{"formula": "RhPdSrGe2", "sg": "I-4m2", "xc": "OFR2", "density of states within about 0.4 eV of the Fermi level [states/eV per atom]": 0.604}
{"formula": "SnRh8", "sg": "I4/mmm", "case": "(100) surface, 8.1 Å thick film", "xc": "r²SCAN+SOC", "density of states within about 0.2 eV of the Fermi level [states/eV per atom]": 1.650}
{"formula": "Al2CuIr", "sg": "Cmme", "case": "Sn at the Al position (12-fold site), 1/24 substitution", "xc": "DFT-LDA", "density of states within about 0.4 eV of the Fermi level [states/eV per atom]": 0.146}
{"formula": "Co3Rh3MoTa", "sg": "P-6m2", "case": "neutral antisite Mo on the Co sublattice, supercell size: 24 atoms", "xc": "GGA-PBEsol", "density of states within about 0.4 eV of the Fermi level [states/eV per atom]": 0.941, "net spin moment of the cell [μB]": 0.000, "largest spin moment on one atom [μB]": 0.000}
{"formula": "Al2Cu3CoTi2", "sg": "Pm", "xc": "r2SCAN meta-GGA", "lattice constant a [Å]": 5.663, "lattice constant b [Å]": 3.233, "lattice constant c [Å]": 5.844}
{"formula": "Ti2ScYO7", "sg": "C2", "case": "N at the O position (site 3 of 4), 7.14% N-doped", "xc": "r2SCAN meta-GGA", "lattice constant a [Å]": 6.584, "lattice constant b [Å]": 9.162, "lattice constant c [Å]": 5.229, "mean distance from the doped site to its 2 nearest neighbours [Å]": 1.902, "change in volume per atom [%]": 1.129}
{"formula": "ZnTeMoO6", "sg": "P21212", "case": "isolated sheet, layer count 2", "xc": "TM", "electron affinity [eV]": 4.67}
{"formula": "TlNaCs2F6", "sg": "Fm-3m", "case": "neutral Na self-interstitial, 40-atom simulation cell, with respect to the elemental phases", "xc": "PBEsol+D3(BJ)", "remark": "doubtful: it includes the strain energy of another functional's geometry", "formation energy [eV]": -0.64}
{"formula": "NbCu3S2Te2", "sg": "Cmm2", "case": "O at the S position, 1/8 substitution", "xc": "SevenNet-0 (machine-learned potential)", "substitution energy [eV]": -0.71}
{"formula": "B2 MnNi", "case": "As at the Mn position, 1/16 substitution", "xc": "GGA-PBEsol", "density of states within about 0.4 eV of the Fermi level [states/eV per atom]": 0.847, "spin polarisation near the Fermi level [%]": -39.14, "net spin moment of the cell [μB]": 63.75, "largest spin moment on one atom [μB]": 3.447}
{"formula": "Sc3CoIn3Ge2", "sg": "P-62m", "case": "(10-10) surface, 12.1 Å film", "xc": "GGA-PBEsol", "work function [eV]": 3.71}
{"formula": "MgB2S4", "sg": "I4/m", "case": "neutral Mg vacancy, 56-atom simulation cell, with respect to the elemental phases", "xc": "DFT-LDA", "remark": "doubtful: it includes the strain energy of another functional's geometry", "formation energy [eV]": 4.48}
{"formula": "MoTaAs4", "sg": "P2/m", "xc": "DFT-LDA", "remark": "doubtful: it includes the strain energy of another functional's geometry", "formation energy [eV/atom]": -0.40}
{"formula": "InGaPSb", "sg": "I212121", "case": "Si substituting for P, 1 in 8", "xc": "r2SCAN meta-GGA", "substitution energy [eV]": 1.40}
{"formula": "PtZr2Mg", "sg": "P4mm", "case": "neutral antisite Pt on the Mg sublattice, 32-atom simulation cell, with respect to the elemental phases", "xc": "GGA-PBEsol", "formation energy [eV]": -1.34}
{"formula": "ZrMnGe", "case": "(001) film, about 14 Å thick (on the ordered crystal's own axes), with Ta for the outermost Zr", "xc": "DFT-LDA", "net magnetic moment [μB/atom]": 0.06}